{"compound": "cubic barium titanate", "system": "-1.6% (001) biaxial strain", "experiment": "unstrained BaTiO3 (Pm-3m): band gap 3.41 eV (thermal gap from high-temperature equilibrium conductivity (above 600 C), conductivity minimum vs PO2)", "method": "r2SCAN+SOC", "computed Eg (direct) [eV]": 2.240}
{"compound": "BaSrLi2P2", "space_group": "P-3m1", "method": "HSE06", "computed Eg (direct) [eV]": 1.854}
{"compound": "LaYGeN2O2", "space_group": "#156", "method": "HSE06", "computed Eg (direct) [eV]": 2.768}
{"compound": "TlAlPo2", "space_group": "#140", "system": "+3% (001) biaxial strain", "method": "HSE06", "computed Eg (direct) [eV]": 0.698, "optical transition energy (median) [eV]": 3.650, "strain-induced change in total energy [meV atom⁻¹]": 7.689, "average in-plane stress (tensile positive) [GPa]": 1.051}